Calculated properties

monoclinic HfO₂, N_O-Hᵢ pair, +1 charge state, spin-1/2, at the O site with 3 Hf neighbors at an average distance of 2.08 Å, near-C1 symmetry | DFT-HSE06 (remark: this charge is never the stable one) | net spin on all the H atoms: 0.04 electrons | net spin on all the Hf atoms: 0.01 electrons | net spin on all the N atoms: 0.72 electrons | net spin on all the O atoms: 0.24 electrons
diamond cubic Si [Fd-3m], interstitial H next to interstitial O, charge 0, spin 1/2, about Cs symmetry | r2SCAN on HSE06 geometries (remark: this charge is never the stable one; probably depends on the cell's size) | net spin on all the H atoms: 0.06 electrons | net spin on all the O atoms: 0.01 electrons | net spin on all the Si atoms: 0.93 electrons
baddeleyite (ZrO₂), Hᵢ-Hᵢ pair, -1 charge state, S = 1/2, symmetry close to C1 | DD-PBE0 on HSE06 geometries (remark: this charge is never the stable one) | net spin on all the H atoms: 0.02 electrons | net spin on all the O atoms: 0.29 electrons | net spin on all the Zr atoms: 0.69 electrons
Si2N2O [Cmc21], O on N's site next to interstitial H, charge -1, spin 1/2, about C1 symmetry | r2SCAN on HSE06 geometries (remark: this charge is never the stable one) | net spin on all the H atoms: 0.08 electrons | net spin on all the N atoms: 0.18 electrons | net spin on all the O atoms: 0.22 electrons | net spin on all the Si atoms: 0.51 electrons